{"compound": "diamond cubic Si", "space_group": "Fd-3m", "system": "Cl on Si's site, in its lowest form at each charge", "method": "HSE06", "remark": "the spin is unsure; it may have changed its form", "thermodynamic transition level +1/0 above the valence band edge for -2% biaxial strain on (001), in the most stable defect orientation [eV]": 0.679}
{"compound": "amorphous In-Ga-Zn oxide (In:Ga:Zn = 1:1:4)", "system": "Ga atom (neighbours O at 1.83, 1.89, 2.01 and 2.16 Å; H at 1.58 Å; nearest metal In at 2.90 Å; 1.58 Å from the defect) at an O vacancy holding one H (charge +1; as H on metal; the missing O was bonded to 1 Ga and 3 Zn; nearest metals Ga at 1.7 Å, Zn at 1.9 Å, Zn at 2.5 Å, Zn at 2.6 Å and Zn at 3.2 Å)", "method": "r2SCAN", "remark": "such values missed their lab check; a learned potential made the glass; includes a lasting rearrangement of the glass", "⁷¹Ga quadrupolar coupling constant C_Q [MHz]": -20.7, "EFG asymmetry parameter η": 0.85}
{"compound": "ordered Hf0.5Zr0.5O2", "space_group": "P2_1", "system": "chromium incorporated on the hafnium sublattice, ordered alloy", "method": "DD-RSH-CAM", "remark": "this method missed its lab check on levels", "full width at half maximum of the emission band at room temperature for hole capture at charge -2 [eV]": 0.80}
{"compound": "Zn(C2H5)F adsorbate on Rh(111)", "method": "r2SCAN+rVV10//rev-vdW-DF2", "remark": "the same calculation in rev-vdW-DF2 missed its lab check on binding energies; some starts fell apart, so it may be short-lived; the slab's lower magnetic state isn't used", "harmonic ΔG_ads at 200 °C, 10 Pa [eV]": -0.54, "harmonic ΔG_ads at 300 °C, 10 Pa [eV]": -0.30, "harmonic ΔG_ads at 400 °C, 10 Pa [eV]": -0.06}
{"compound": "clean (110) surface of molybdenum", "system": "MoO2Cl2 adsorbed on a full inhibitor layer of methanesulfonic acid (bound by MeSO3H → CH3SO3* + ½ H2; 5.9 per nm²), 1.54 nm² periodic slab model", "method": "r2SCAN+rVV10", "d_min(Mo_molecule–O_inhibitor) [Å]": 2.27, "Mo height of the precursor above the pristine layer's top heavy atom [Å]": 2.2, "Bader net charge of the adsorbate [e]": -0.30}
{"compound": "Ir(CF3C(O)CC(CF3)O)(ads) on Ir(211)", "method": "optB88-vdW//rev-vdW-DF2", "remark": "the same calculation in rev-vdW-DF2 missed its lab check", "E_f [Ir(s)/H2O(g)/CH4(g)/HF(g)/H2(g) references] [eV]": 8.42}
{"compound": "pristine p(2×2) Ge(100) with tilted dimers versus an amorphous SiO2 surface with a coverage of 4.1 OH per nm²", "system": "initial uptake of PH3 with no inhibitor, p_precursor = 10 Pa", "method": "transition-state theory on r2SCAN+rVV10 (no better than guessing on published processes)", "remark": "this method missed its lab check on sticking probabilities; first steps on ideal surfaces, not a film's selectivity; one patch of a glass that a learned potential made; the limits are for a further step that takes 1 s or no time; the slab has a lower form; this approach missed its lab check on selectivity; uptake on bare Ge may be too low", "lower bound on log10 of the ratio of the uptake rate on bare Ge to that on SiO2 at 400 °C": 11.9, "lower bound on log10 of the ratio of the uptake rate on bare Ge to that on SiO2 at 500 °C": 8.8, "lower bound on log10 of the ratio of the uptake rate on bare Ge to that on SiO2 at 600 °C": 6.3, "high end of the range of log10(rate of uptake on adsorbate-free Ge / rate on SiO2) at 400 °C": 21.2, "high end of the range of log10(rate of uptake on adsorbate-free Ge / rate on SiO2) at 500 °C": 19.3, "high end of the range of log10(rate of uptake on adsorbate-free Ge / rate on SiO2) at 600 °C": 17.2}
{"compound": "a-In–Ga–Zn–O with cation ratio In:Ga:Zn = 4:2:3", "system": "O atom (bonded to 4 Zn; 3.41 Å from the defect) at an O vacancy (charge +2; the missing O was bonded to 1 In, 2 Ga and 1 Zn; nearest metals In at 2.2 Å, Ga at 2.2 Å, Ga at 2.4 Å, Zn at 3.1 Å and Ga at 3.2 Å)", "method": "r2SCAN", "remark": "not checked against measurements; a learned potential made the glass; the structure isn't a minimum in HSE06; without the cell's charged background, about 0.2 eV higher per unit of positive charge; with the core hole its sign may differ", "O 1s binding energy shift in the initial-state approximation, relative to the O mean in the pristine film [eV]": -0.61, "O 1s binding energy shift without final-state effects, relative to the same atom in the absence of the defect [eV]": -0.24}
{"compound": "dissociative ionization of gaseous IrH(PF3)2 into Ir(PF3)2 + H⁺ + 2 e⁻ by electron impact", "method": "PBE0-D3(BJ)//ωB97X-D3(BJ)", "remark": "not checked against measurements", "thermodynamic threshold (T = 0 K) [eV]": 16.78}
{"compound": "H adsorbed on clean W(110), coverage 21.2 nm⁻²", "system": "reaction 1/2 H2(g) → H(surface), in-plane supercell area: 0.85 nm2", "method": "rev-vdW-DF2//r2SCAN+rVV10", "remark": "r2SCAN+rVV10 missed its lab check", "avg. reaction energy, zero to current coverage [eV]": -0.52, "ΔEr averaged over the coverage interval starting at 14.2 nm⁻² and ending at this coverage [eV]": -0.14}
{"compound": "5-atom tungsten nucleus on the clean ZrN(100) surface", "system": "lowest-energy structure found, unreacted with the surface", "method": "r2SCAN+rVV10", "remark": "this method missed its lab check; the program warned about an electronic state", "energy per atom to break the cluster up completely into isolated adatoms on the surface [eV]": 1.96, "reaction energy for cluster(N) → cluster(N−1) + isolated adatom, all adsorbed [eV]": 2.47, "formation energy per metal atom (reference: bulk metal) [eV]": 2.31, "average energy per atom needed to remove all atoms of the cluster from the surface to vacuum as free atoms [eV]": 6.04, "energy to split into supported clusters of 3 and 2 atoms [eV]": 3.97}
{"compound": "gas-phase dissociative ionization e⁻ + IrCp(C4H6) → Ir(C4H6)⁺ + Cp + 2 e⁻", "system": "ligand: butadiene", "method": "PBE0-D3(BJ)//ωB97X-D3(BJ)", "remark": "not checked against measurements", "thermodynamic threshold (T = 0 K) [eV]": 11.71}